Calculated properties

formula	space group	theory	remark	E_form [eV/atom]
Bi2PdBa	Cmcm, orthorhombic	DFT-HSE06	-	-0.81
TaMoRu3Ag3	P-6m2	BLYP	doubtful: it includes the strain energy of another functional's geometry	0.36
Al5AgTi	P4/mmm, tetragonal	DFT (LDA)	doubtful: it includes the strain energy of another functional's geometry	-0.15
Li6OTe2	P-3m1, trigonal	DFT-PBEsol	-	-1.28
Mg2CdZn2S5	I-4m2	PET-OMAD-S (machine-learned potential)	-	-1.01
Ac2SH4	R-3m, rhombohedral	DFT-r2SCAN	-	-1.20
CuNiTaSi2	I-4m2, tetragonal	DFT-PBEsol	-	-0.39
Ga3InBP5	R3m, rhombohedral	DFT-HSE06	doubtful: it includes the strain energy of another functional's geometry	-0.26
Zr3S2Se4	P-3m1, trigonal	rVV10	-	-1.44
Pd5TiP	P4/mmm, tetragonal	mBEEF	-	-0.67
VTiTa4N6	P-6, hexagonal	DFT-PBEsol	-	-1.38
CaSr2Se3	P-3m1, trigonal	SCAN	-	-2.31
WNbGeSi3	Cm	r2SCAN+SOC	doubtful: it includes the strain energy of another functional's geometry	-0.28
ordered Ta0.25Nb0.75Ga	Cm, monoclinic	DFT-PBEsol	-	-0.35
Hf2SiN	Immm, orthorhombic	DFT-r2SCAN	-	-0.54
AlAu3	Pm-3m	rMS-RPBEl	-	-0.27
Al4YMg	P-3m1, trigonal	DFT-HSE06	doubtful: it includes the strain energy of another functional's geometry	-0.30
AlNa3P2	Ibam, orthorhombic	PET-OMAD-S+D3(BJ) (machine-learned potential)	-	-0.51
LiLa5S8	I-4, tetragonal	PET-OMat-S+D3(BJ) (machine-learned potential)	-	-2.27
Sn2CP4	Aea2	DFT-r2SCAN	-	0.39
HfTa2Ge2Si4	C222	OFR2	-	-0.40
Tl2CaSiSe4	I-42m, tetragonal	MACE-MPA-0 (machine-learned potential)	-	-0.82
TiTe3	P2_1/m, monoclinic	TM	doubtful: it includes the strain energy of another functional's geometry	-0.57
AgBaGe	P4/nmm, tetragonal	PBEsol+D3(BJ)	doubtful: it includes the strain energy of another functional's geometry	-0.36